Simulation summary

1. adsorbed Ru monomer on Pt(111) stretched biaxially by 1.5%: transition-state theory on RPBE with PBEsol's prefactor (remark: not checked against measurements) k_hop per path along the easiest direction (T = 25 °C) 8.7e+06 s⁻¹, k_hop per path along the easiest direction (T = 100 °C) 1.2e+08 s⁻¹, k_hop per path along the easiest direction (T = 250 °C) 2.4e+09 s⁻¹, k_hop per path along the easiest direction (T = 400 °C) 1.3e+10 s⁻¹
2. reaction TiCpCl3* + Si* → TiCpCl2* + SiCl* on Si/Ti-terminated Ti5Si3(0001): rev-vdW-DF2 (remark: the program warned about an electronic state) d(Ti–Cl) at the transition state for the bond being cleaved 2.51 Å, TS Cl···Si distance (bond formation) 2.54 Å, magnitude of the imaginary frequency at the transition state in the rigid-slab approximation 34 cm-1, q_Bader(ads) at the TS -1.05 e, ZPE(TS) − ZPE(reactant state) -0.05 eV
3. TiN(111) terminated by a full monolayer of NH on the next-layer N sites, band of the antisymmetric Mo-O stretch of O bonded to Mo (one mode per cell) at the reacting site after the step N-H* + MoO2Cl2 → N-MoO2Cl* + HCl, 0.9 nm² cell: r2SCAN+rVV10 (remark: not checked against measurements; an idealized termination; the product may have lower forms) IR intensity per cell with the field normal to the surface 0.0 km/mol
4. hydroxylated α-cristobalite SiO2(101) (single silanols, 4.9 OH/nm²), Ga atom (in C2H6Ga; bonded to H and C, and to 2 O of the surface) of the adsorbed product of the step O-GaEt2* → O-GaHEt* + CH2=CH2 (earlier: GaEt3 binds at O-H and loses Et as C2H6), coverage 0.61 per nm²: HSE06 ΔSCF on r2SCAN+rVV10 geometries (remark: not checked against measurements; the product may have lower forms) ΔBE Ga 2p3/2 vs. isolated GaEt3 molecule (Ga bonded to 3 C) 0.51 eV